DFT results

MFM capacitor at V = 0 (film: Pca21 Hf0.5Zr0.5O2 (001), both electrodes: Mo (110)), 8 cation planes thick, ordered alloy, bcc Mo strained to fit the film, abrupt single-domain model, polarization counted from cubic fluorite, polarized from bottom to top, with one added O atom in the top electrode, one per 79 Å², neutral cell by r2SCAN+rVV10 (remark: not checked against measurements) => formation energy of the added O (relative to O2 at 0 K, uncorrected) -2.08 eV, number of electrons that the defect gives the bottom electrode's own atoms (Bader) -0.02, number of electrons that the defect gives the top electrode's own atoms (Bader) -1.17, Bader charge of the added O -1.14 e, depth of the added O past the electrode's first metal plane 1.05 Å